{"compound": "ordered Rb0.5Na0.5Br", "space_group": "No. 166", "method": "r2SCAN + spin-orbit coupling", "r2SCAN gap with the coupling [eV]": 4.69}
{"compound": "Na3YSc2Se6", "space_group": "No. 12", "method": "r2SCAN + spin-orbit coupling", "r2SCAN gap with the coupling [eV]": 1.70}
{"compound": "K(HF)(H2PO4)", "space_group": "No. 14", "method": "r2SCAN + spin-orbit coupling", "r2SCAN gap with the coupling [eV]": 6.62}
{"compound": "C6H4BrNO2", "space_group": "No. 14", "method": "r2SCAN + spin-orbit coupling", "r2SCAN gap with the coupling [eV]": 3.41}
{"compound": "Hf2TiSe6", "space_group": "C2/m", "method": "r2SCAN + spin-orbit coupling", "r2SCAN gap with the coupling [eV]": 0.00}
{"compound": "UTiNb2O10", "space_group": "No. 70", "method": "r2SCAN + spin-orbit coupling", "r2SCAN gap with the coupling [eV]": 2.30}
{"compound": "C25H32F6NO2PRu", "space_group": "No. 1", "method": "r2SCAN + spin-orbit coupling", "r2SCAN gap with the coupling [eV]": 3.49}
{"compound": "lead zirconate (PbZrO3)", "space_group": "No. 74", "method": "r2SCAN + spin-orbit coupling", "r2SCAN gap with the coupling [eV]": 2.25}